Calculated properties

Cl4 Cu1 In1 (I4̄) | GGA-PBEsol (remark: doubtful) | static dielectric constant: 5.9
ordered Hf₀.₇₅Zr₀.₂₅Se₂ (P2/m) | HSE | calculated smallest direct gap: 0.637 eV